Calculated properties

formula & case & functional & remark & electron affinity [eV] \\
\hline
tungsten telluride & sheet, +3% uniaxial strain along a shortest lattice vector, other dimensions held & HSE06@PBE & - & 3.37 \\
Mo1 Te6 W2 & sheet & DFT (LDA) & - & 3.84 \\
GaS & sheet, on the lattice of GaSe & HSE06@PBE & - & 4.48 \\
S1 Se3 Si1 Sn1 & sheet, on the lattice of SnGeSSe3 & revPBE & doubtful & 5.66 \\
Sb2S3 & sheet & DFT-r2SCAN & - & 4.19 \\
S4 Sn1 Zr1 & sheet & HSE06@PBE & - & 6.00 \\
Bi1 Ge1 S4 Sb1 & sheet & WC & doubtful & 5.16 \\
WSeTe & sheet, -2.4% biaxial strain in its plane & PBEsol+SOC & - & 3.59 \\
Mg2 S1 Se6 Si1 & sheet, +1.5% biaxial strain in its plane & PW91 & doubtful: the cells may differ in a second way, such as a distortion that only some of them made, so their differences needn't come from the stated change & 5.28 \\
Bi1 Sb3 Se6 & sheet, +2.25% biaxial strain in its plane & revPBE & - & 5.04 \\
Br2 Ni1 O2 Ti1 & sheet & DFT-PBEsol & doubtful & 5.79 \\
gallium(III) phosphide & sheet, on the lattice of GaAs & DFT-PBE & - & 5.27 \\
Bi2 Ge1 Se2 Te2 & sheet & DFT-r2SCAN & doubtful & 4.46 \\
cobalt dichloride & sheet & RPBE & - & 5.70 \\
Hf1 Se6 Ti1 Zr1 & sheet & DFT-PBE & - & 5.23 \\
ZrS2 & sheet & DFT-r2SCAN & - & 5.27 \\
Ge1 S6 Ta1 V1 & sheet, +1.5% uniaxial strain in its plane, at right angles to a shortest lattice vector & SCAN & - & 5.45 \\
Au1 H1 O2 & sheet, -0.75% uniaxial strain along a shortest lattice vector & DFT (LDA) & doubtful & 4.91 \\
GeSn3O4 & sheet & PBE+D3 & doubtful & 2.48 \\
indium(II) selenide & sheet & DFT-HSE06 & - & 4.23 \\
bismuth trisulfide & sheet, -2% biaxial strain in its plane & DFT-r2SCAN & - & 4.14 \\
HfSSe & sheet & DFT-PBE & - & 4.96 \\
GST-124 & sheet & rev-vdW-DF2 & doubtful & 4.93 \\
Bi2 Ge1 Te4 & sheet, -0.5% biaxial strain in its plane & DFT-PBE & doubtful & 4.23 \\